Computed values

Co3NaSe6 (space group P-31m, #162), anion: Se | r2SCAN meta-GGA | reaction energy for hydrolysis to H<sub>2</sub>Se: 0.22 eV per H₂O